DFT results

- Bi2MgTe4 (Cmc21): r²SCAN+rVV10 net magnetization 0.00 μ_B/atom